DFT results

With r2SCAN+rVV10, we obtain for CuAsF₅ (space group C2/c) a volume of 13 Å^3/atom.
With DFT (r2SCAN), we obtain for MoNi₂Cu (space group Pmma) a volume of 12 Å^3/atom.
Calculations on Li3FeN2 (space group P-4m2) with DFT (r2SCAN) yield a volume of 9 Å^3/atom.
With r2SCAN+U, we obtain for BaLaCoRuO₆ (space group P-1) a volume of 13 Å^3/atom.
With r2SCAN+U, we obtain for Cu₃NiO₄ (space group Pmma) a volume of 10 Å^3/atom.
Calculations on Au₄PCl (space group Cmcm) with r2SCAN+rVV10 yield a volume of 22 Å^3/atom.
Calculations on CaPd₂O₂(SeO₄) (space group P-1) with DFT (r2SCAN) yield a volume of 14 Å^3/atom.
With DFT (r2SCAN), we obtain for BaO (space group P-43m) a volume of 30 Å^3/atom.